Computed values

Crystal; Space group; System; Method; Remark; Result; experiment
hexagonal close-packed Lu; -; (11-20) facet, 10.4 Å thick film; PET-MAD-S 1.6 (machine-learned potential); -; surface formation energy 1.27 J m-2; -
A15 Nb3Ir; -; -; PET-OMat-S (machine-learned potential); -; bulk modulus B0 215 GPa; -
LaNiSi; I41md, #109; -; r2SCAN; -; electronic DOS in a window of about ±0.4 eV centered on the Fermi energy 0.729 states/eV per atom; -
Mn2NF; R-3m, #166; Cl on the F site (ClF), 1/7 substitution; PBE; "not the ground state; doubtful"; maximum local spin moment 3.522 Bohr magnetons; -
PdTa2S3Se3; -; P on the Se site (PSe) (site 1 of 3) in a sheet, 1/9 substitution; PBEsol; doubtful: it includes the strain energy of another functional's geometry; substitutional energy 1.23 eV; -
wurtzite InP; -; (10-10) facet, 10.7 Å thick film; LDA; -; ionization energy 5.29 eV; InP (F-43m): ionisation energy 5.85 eV
Mn3CoPt2Ni2; C2/m, #12; -; SevenNet-0 (machine-learned potential); doubtful: it relaxed to a cell whose proportions differ from the given one's by over 8%; atomic volume 13.3 Å³ per atom; -
Ti2AlC MAX phase; P63/mmc; (11-20) surface, 4.6 Å film; optB88-vdW; -; E_vac − EF 3.49 eV; -
Co; -; (0001)-oriented slab, thickness ≈ 8 Å, Fe substituted for the outermost Co; PBEsol; -; theoretical bandgap energy 0.00 eV; -
BiSbSe3; R3m, #160; -; PET-OMat-S+D3(BJ) (machine-learned potential); -; "C44 22.08 GPa; maximum zone-centre vibrational frequency of the computational cell 196.3 cm⁻¹; Poisson's ratio νH in the Hill approximation 0.288"; -
MgCdZnTe3; P63mc, #186; -; PBEsol; -; ΔEf -0.50 eV/atom; -
ordered Bi2S1.5Te1.5; P-1, #2; neutral S antisite on the Te site (STe) (3-fold site), pure-element reservoirs, 30-atom supercell; SevenNet-0+D3(BJ) (machine-learned potential); -; formation energy E_f -0.26 eV; -